Crystal & System & Theory & Remark & Result \\
\hline
Ge(100)-2×1 surface saturated with H–Ge–Ge–OH dimers, all oriented the same way within a row & C atom (in C4H10AlO; bonded to 3 H and C; one of 2 alike) of the adsorbed product of the step O-H* + AlMe2(OiPr) → O-AlMe(OiPr)* + CH4, coverage 0.78 × 10¹⁴ cm⁻² & PBEsol ΔSCF on r²SCAN+rVV10 geometries & not checked against measurements; the product may have lower forms & C 1s XPS chemical shift vs. C bonded to 3 H and one C in gaseous Me2Al(OiPr) -1.17 eV \\
Ru(0001) slab with an ordered (2×2) overlayer of O adatoms in threefold hcp positions (¼ monolayer) & C atom (in C4H11NSi; bonded to 3 H and C; 3.3 Å above the adsorbate-free surface's top heavy atom) of reacted SiH3(NEt2) (split into C4H11NSi (on O and Ru) and 2 × H (on Ru)), coverage 0.99 × 10¹⁴ cm⁻² & r²SCAN ΔSCF on r²SCAN+rVV10 geometries & not checked against measurements; other products may be lower; the hole is probably overscreened in this small cell & core-level C 1s binding-energy shift (relative to C bonded to 3 H and C in gaseous SiH3(NEt2), after adding the adsorbate-free surface's work function) -0.32 eV; final-state (screening) part of the C 1s shift (relative to C bonded to 3 H and C in gaseous SiH3(NEt2), after adding the adsorbate-free surface's work function) -1.56 eV \\